According to r²SCAN on HSE06 geometries, the W(Si) defect in 3C-carborundum (F-43m) (3C polytype, charge +1, spin 1/2, about D2d symmetry, nucleus: Si with 4 C at 1.88 to 1.89 Å, 6.18 Å from the atom with the most spin, mean of 8 alike) has an atomic spin population (Voronoi partitioning) of 0.001 electrons.